Task: estimate the HSE06 result for triclinic Mg3InV16O36 (space group P1, #1).
Answer: E_form -2.56 eV per atom

Q: What does r2SCANh give for monoclinic NaAg7Rh8S16 (space group Cm, #8)?
A: The E_form is -0.58 eV per atom.

Q: What does r²SCAN give for triclinic Y36W5SeO72 (space group P-1, #2)?
A: The E_form is -3.56 eV per atom.

Task: estimate the r²SCAN result for monoclinic Ta24Mo24C24F (space group P2/m, #10) (treated as non-magnetic).
Answer: E_form -0.40 eV per atom

Q: What does r2SCAN+rVV10 give for trigonal NaLa2Se3 (space group P-3m1, #164)?
A: The E_form is -2.09 eV per atom.

Task: estimate the r²SCAN result for orthorhombic ZnPdPt2O6 (space group Cmmm, #65).
Answer: E_form -0.86 eV per atom

Task: estimate the r2SCAN+rVV10 result for ZnGaPS (space group R3m).
Answer: E_form -0.72 eV per atom

Q: What does r²SCAN give for MgPd5Ag2 (space group I4/mmm)?
A: The E_form is -0.27 eV per atom.

In the lab, Al2S3 (P61) shows a formation enthalpy of -172.9 kcal/mol (298 K, combustion microbomb calorimetry).
Task: estimate the r²SCAN result for rhombohedral Al2S3 (aluminium sulfide) (space group R-3c, #167).
Answer: E_form -1.21 eV per atom

Q: What does r²SCAN give for triclinic Lu(SeO3)F (space group P-1, #2) (treated as non-magnetic)?
A: The E_form is -2.54 eV per atom.

Task: estimate the HSE06 result for monoclinic PrZrO2N (space group P2_1/c, #14).
Answer: E_form -2.82 eV per atom

Q: What does r²SCAN give for TcRu (space group P-6m2)?
A: The E_form is -0.07 eV per atom.

Task: estimate the HSE06 result for tetragonal SiSe (silicon monoselenide) (space group I4_1/amd, #141).
Answer: E_form -0.33 eV per atom

When Sn2S3 (Pnma) is measured, the formation enthalpy is -63 kcal/mol (298 K).
Task: estimate the r2SCAN+rVV10 result for ottemannite tin sesquisulfide (space group Pnma, #62).
Answer: E_form -0.52 eV per atom

Task: estimate the r²SCAN result for cubic LuHfRu2 (space group Fm-3m, #225).
Answer: E_form -0.68 eV per atom

Task: estimate the r2SCANh result for Ga16SnGe7S8 (space group I-4).
Answer: E_form -0.38 eV per atom

Q: What does r²SCAN give for Ti3Co5 (space group Cmmm)?
A: The E_form is -0.28 eV per atom.

Q: What does vdW-DF3-opt2 give for rhombohedral HgGa2Se2 (space group R-3m, #166)?
A: The E_form is -0.42 eV per atom.

Q: What does optB86b-vdW give for rhombohedral La2C (space group R-3m, #166)?
A: The E_form is -0.16 eV per atom.

Task: estimate the r²SCAN result for monoclinic Th2NiRu (space group P2_1/m, #11).
Answer: E_form -0.50 eV per atom

Task: estimate the r2SCAN+rVV10 result for orthorhombic Rb2Ag2ZrSe4 (space group C222, #21).
Answer: E_form -1.12 eV per atom

Task: estimate the r²SCAN result for cubic Pr3AlN (space group Pm-3m, #221).
Answer: E_form -0.84 eV per atom

Q: What does r2SCAN+rVV10 give for Lu2SeS2 (space group Immm)?
A: The E_form is -2.25 eV per atom.

Task: estimate the r²SCAN result for Sc2AlC MAX phase (treated as non-magnetic).
Answer: E_form -0.52 eV per atom

Task: estimate the HSE06 result for ScAlO3 perovskite (space group Pnma).
Answer: E_form -3.42 eV per atom

Task: estimate the r2SCANh result for TlCuHfSe3 (space group Cmcm).
Answer: E_form -1.05 eV per atom

Q: What does r2SCAN+rVV10 give for orthorhombic Zn2BeO3 (space group Cmc2_1, #36)?
A: The E_form is -2.10 eV per atom.

Task: estimate the HSE06 result for monoclinic Sr3In2(AsO4)4 (space group P2_1/c, #14).
Answer: E_form -1.95 eV per atom

Task: estimate the r2SCANh result for orthorhombic Mg11Zn24GeO36 (space group Fmm2, #42).
Answer: E_form -1.99 eV per atom

Task: estimate the r2SCAN+rVV10 result for Rb2TeCl4 (space group P4/mmm).
Answer: E_form -1.59 eV per atom

Task: estimate the r2SCAN+rVV10 result for InGe2SbTe5 (space group P3m1) (no spin).
Answer: E_form -0.15 eV per atom

Task: estimate the r2SCAN+rVV10 result for monoclinic MnMo2Te4 (space group C2/m, #12).
Answer: E_form -0.25 eV per atom